We ran r²SCAN on an O atom (bonded to 2 In, 1 Ga and 1 Zn; 3.05 Å from the defect) at an O vacancy holding two H (charge +2; as one H on metal and a hydroxyl; the missing O was bonded to 3 In and 1 Zn; nearest metals In at 2.1 Å, In at 2.1 Å, In at 2.6 Å, Zn at 2.7 Å and Ga at 3.2 Å) in amorphous InGaZnO4 quenched at 3 K/ps (remark: such values missed their lab check; a learned potential made the glass; the sign means little, as η is near 1) and found that its ¹⁷O NMR quadrupolar coupling parameter C_Q is 1.87 MHz and its EFG asymmetry parameter η is 0.92.